Computed values

With GGA-PBEsol, we obtain for GaHfZr2N4 (space group P2/m, monoclinic) a density of states within about 0.2 eV of the Fermi level of 0.308 states/eV per atom, a shear modulus (Hill average) of 123.8 GPa, a Young's modulus (Hill average) of 318.1 GPa, a Poisson's ratio (Hill average) of 0.285, a longitudinal speed of sound in a polycrystal of 6.769 km/s and a transverse speed of sound in a polycrystal of 3.711 km/s.

Calculations on Ba3ScO (space group Pm-3m, cubic) with WC yield a density of states within about 0.2 eV of the Fermi level of 1.569 states/eV per atom, a shear modulus (Hill average) of 14.27 GPa, a Young's modulus (Hill average) of 37.69 GPa, an elastic constant C11 of 46.13 GPa, an elastic constant C12 of 29.54 GPa and an elastic constant C44 of 20.52 GPa.

With r²SCAN+rVV10, we obtain for PdInSb4 (space group P4/mmm) a density of states within about 0.2 eV of the Fermi level of 0.441 states/eV per atom.

Calculations on η-AuSn4 (space group Ccce) (started as Aea2) with DFT-LDA yield a density of states within about 0.2 eV of the Fermi level of 0.450 states/eV per atom.

Calculations on Nb2AlN (space group P63/mmc, hexagonal) ((10-10) in-plane biaxial strain of +2.4%) with r²SCAN+SOC yield a density of states within about 0.2 eV of the Fermi level of 0.280 states/eV per atom.

With GGA-PBEsol, we obtain for BaLa2N2 (space group I4/mmm, tetragonal) (lattice fixed to that of BaY2N2) a density of states within about 0.2 eV of the Fermi level of 0.555 states/eV per atom.

With r²SCAN, we obtain for TaNbSi3C5 (space group P3m1, trigonal) (uniaxial strain ε = -1% along [1-100]) a density of states within about 0.2 eV of the Fermi level of 0.316 states/eV per atom, an energy relative to the unstrained cell of 1.448 meV/atom and a uniaxial stress, positive in tension of -3.725 GPa.

With GGA-PBEsol, we obtain for NbMoCr2N2 (space group P4mm) a density of states within about 0.2 eV of the Fermi level of 0.413 states/eV per atom.